| Formula | Space group | Case | Functional | Remark | Result |
|---|---|---|---|---|---|
| O8P2SrZr | P-1 | niobium at the zirconium position (Nb_Zr) | r2SCAN with HSE06 band edges | - | number of unpaired electrons per defect of charge +1 0.00; number of unpaired electrons per defect of charge 0 1; number of unpaired electrons per defect of charge -1 2 |
| MgHgZn2S4 (magnesium mercury zinc sulfide) | I-42m | nitrogen at the sulfur position (N_S), in the growth regime where the defect forms most readily | r2SCAN with HSE06 band edges | further charges may be stable | formation energy with the Fermi level at midgap 3.46 eV |
| Ba3I2Se4 | C2/c | (0 0 1) face, terminated by a half layer of Se over I | r2SCAN+rVV10 | - | surface energy γ 0.48 J/m² |
| NiNb3S6 | P6322 | Nb and Ni on each other's sites, charge: 0 | r²SCAN | - | site-exchange energy for two neighboring atoms 2.17 eV |
| O2SSeSr2Zn2 | P3m1 | fluorine at the sulfur position (F_S), in the growth regime where the defect forms most readily | r2SCAN with HSE06 band edges | further charges may be stable | formation energy (charge +1, Fermi level at VBM) -0.13 eV; formation energy (charge -1, Fermi level at VBM) 4.29 eV |
| hcp aluminum | - | gold dissolved at low concentration | r²SCAN | it replaces Al | E_sol relative to the pure solute element -0.32 eV; volume difference relative to the pure host 0.3 Å³ per solute atom; binding energy E_b of the most strongly bound adjacent solute–vacancy pair 0.24 eV |
| molybdenum mononitride | P63/mmc | dilute fluorine at the nitrogen position (F_N) | r²SCAN | - | solution energy at the solubility limit 2.84 eV; volume difference relative to the pure host 6.2 Å³ per solute atom |
| lanthanum bismuthide | Fm-3m | (1 1 1) face, terminated by a half layer of La over Bi | r2SCAN+rVV10 | - | surface relaxation Δz of the outer La atoms (relative to the slab center, outward positive) -0.44 angstrom |